## PuSbSe (P4/nmm), 121Sb Mössbauer spectrum
r2SCAN+rVV10 results
Sb isomer shift relative to InSb: -0.74 mm/s
quadrupole coupling eQV_zz at the Sb site: 17.05 mm/s
EFG tensor eigenvalue V_zz for Sb: -38.9 ×10²¹ V/m²
η of the EFG at Sb: 0.04

## Mg2Fe3Sb (R-3m), 121Sb Mössbauer spectrum
r2SCAN meta-GGA results
Sb isomer shift relative to InSb: 2.32 mm/s
quadrupole coupling eQV_zz at the Sb site: 5.72 mm/s
EFG tensor eigenvalue V_zz for Sb: -13.0 ×10²¹ V/m²
η of the EFG at Sb: 0.00

## hexagonal BaPtSb (P-6m2, no. 187), 121Sb nuclear gamma resonance (NGR) spectrum
r2SCAN+rVV10 results
Sb isomer shift relative to InSb: 1.42 mm/s
quadrupole coupling eQV_zz at the Sb site: 6.16 mm/s
EFG tensor eigenvalue V_zz for Sb: -14.0 ×10²¹ V/m²
η of the EFG at Sb: 0.00

## monoclinic Na8Sb2S (C2/m, no. 12), 121Sb nuclear gamma resonance (NGR) spectrum
r2SCAN+rVV10 results
Sb isomer shift relative to InSb: 1.28 mm/s
quadrupole coupling eQV_zz at the Sb site: 2.78 mm/s
EFG tensor eigenvalue V_zz for Sb: -6.35 ×10²¹ V/m²
η of the EFG at Sb: 0.31

## monoclinic CoSb2F8 (C2/m, no. 12), 121Sb nuclear gamma resonance (NGR) spectrum
r2SCAN+rVV10 results
Sb isomer shift relative to InSb: -6.21 mm/s
quadrupole coupling eQV_zz at the Sb site: 15.82 mm/s
EFG tensor eigenvalue V_zz for Sb: -36.1 ×10²¹ V/m²
η of the EFG at Sb: 0.42

## Pd2SnSb (Pmma), 121Sb Mössbauer spectrum
r2SCAN meta-GGA results
Sb isomer shift relative to InSb: -0.09 mm/s
quadrupole coupling eQV_zz at the Sb site: 1.09 mm/s
EFG tensor eigenvalue V_zz for Sb: -2.48 ×10²¹ V/m²
η of the EFG at Sb: 0.86

## Mg2NiRhSb2 (Ibam), 121Sb Mössbauer spectrum
r2SCAN meta-GGA results
Sb isomer shift relative to InSb: 1.45 mm/s
quadrupole coupling eQV_zz at the Sb site: 6.36 mm/s
EFG tensor eigenvalue V_zz for Sb: -14.5 ×10²¹ V/m²
η of the EFG at Sb: 0.15

## orthorhombic Y5Sb2Te2 (Cmce, no. 64), 121Sb nuclear gamma resonance (NGR) spectrum
r2SCAN+rVV10 results
Sb isomer shift relative to InSb: 1.69 mm/s
quadrupole coupling eQV_zz at the Sb site: 1.81 mm/s
EFG tensor eigenvalue V_zz for Sb: -4.12 ×10²¹ V/m²
η of the EFG at Sb: 0.16